Calculated properties

We ran HSE06 on r2SCAN geometries on an O atom (bonded to 1 In and 3 Zn at 1.96 to 2.20 Å) in amorphous In-Ga-Zn oxide (In:Ga:Zn = 5:1:3) (defect-free, quenched sample 4) (remark: such values missed their lab check; a learned potential made the glass; the sign means little, as η is near 1) and found that its oxygen-17 quadrupolar coupling C_Q is -2.32 MHz.
When an O atom (bonded to 2 In, 1 Ga and 1 Zn; 2.45 Å from the defect) at an O vacancy holding one H (charge -1; as H on metal; the missing O was bonded to 1 In and 2 Ga; nearest metals Ga at 1.7 Å, Ga at 1.8 Å, In at 2.5 Å, Ga at 3.4 Å and Zn at 3.4 Å) in melt-quenched amorphous InGaZnO₄ (quench rate 270 K/ps) is calculated with r²SCAN (remark: such values missed their lab check; a learned potential made the glass; metals trap two of the electrons, and in HSE06 such forms are almost never as stable as charge +1; includes a lasting rearrangement of the glass), the oxygen-17 quadrupolar coupling C_Q is 2.44 MHz and the electric field gradient asymmetry parameter is 0.43.
When an O atom (bonded to 3 In and 1 Zn; 3.94 Å from the defect) at an O vacancy holding two H (charge 0; as two H on metals; the missing O was bonded to 4 In; nearest metals In at 2.2 Å, In at 2.2 Å, In at 2.2 Å, In at 2.3 Å and In at 3.7 Å) in amorphous multicomponent oxide with In, Ga and Zn cations in a mole ratio of 4:1:1 is calculated with LAK on r2SCAN geometries (remark: such values missed their lab check; a learned potential made the glass; includes a lasting rearrangement of the glass), the oxygen-17 quadrupolar coupling C_Q is -2.41 MHz.
We ran LAK on r2SCAN geometries on an O atom (bonded to 3 In and 1 Zn; 3.69 Å from the defect) at an O vacancy holding one H (charge +1; as H on metal; the missing O was bonded to 1 In and 2 Ga; nearest metals In at 1.9 Å, Ga at 2.4 Å, Ga at 2.7 Å, Zn at 3.2 Å and Zn at 3.3 Å) in amorphous multicomponent oxide with In, Ga and Zn cations in a mole ratio of 2:1:1 (remark: such values missed their lab check; a learned potential made the glass; the sign means little, as η is near 1) and found that its oxygen-17 quadrupolar coupling C_Q is 2.55 MHz.
We ran HSE06 on r2SCAN geometries on an O atom (bonded to 2 In and 2 Zn; 3.14 Å from the defect) at an O vacancy holding one H (charge +1; as H on metal; the missing O was bonded to 3 In and 1 Zn; nearest metals In at 1.9 Å, Zn at 2.0 Å, In at 2.5 Å, In at 3.1 Å and Zn at 3.5 Å) in amorphous multicomponent oxide with In, Ga and Zn cations in a mole ratio of 4:2:3 (remark: such values missed their lab check; a learned potential made the glass) and found that its oxygen-17 quadrupolar coupling C_Q is 2.92 MHz.
We ran r²SCAN on an O atom (bonded to 2 In and 1 Zn at 1.94 to 2.08 Å) in amorphous multicomponent oxide with In, Ga and Zn cations in a mole ratio of 5:1:6 (pristine structure from quench run 3) (remark: such values missed their lab check; a learned potential made the glass; the sign means little, as η is near 1) and found that its oxygen-17 quadrupolar coupling C_Q is 4.15 MHz and its electric field gradient asymmetry parameter is 0.98.
When an O atom (bonded to 1 Ga and 3 Zn; 3.35 Å from the defect) at an O vacancy holding one H (charge +1; as H on metal; the missing O was bonded to 1 In and 2 Zn; nearest metals Zn at 1.8 Å, In at 2.0 Å, Zn at 2.8 Å, Zn at 2.9 Å and Zn at 3.0 Å) in amorphous multicomponent oxide with In, Ga and Zn cations in a mole ratio of 1:1:2 is calculated with LAK on r2SCAN geometries (remark: such values missed their lab check; a learned potential made the glass), the oxygen-17 quadrupolar coupling C_Q is 2.83 MHz.
When an O atom (bonded to 4 In; 3.29 Å from the defect) at an O vacancy holding one H (charge +1; as H on metal; the missing O was bonded to 4 In; nearest metals In at 1.8 Å, In at 2.6 Å, In at 2.6 Å, In at 3.6 Å and In at 3.6 Å) in amorphous In₂O₃ is calculated with LAK on r2SCAN geometries (remark: such values missed their lab check; a learned potential made the glass; includes a lasting rearrangement of the glass), the oxygen-17 quadrupolar coupling C_Q is 2.04 MHz.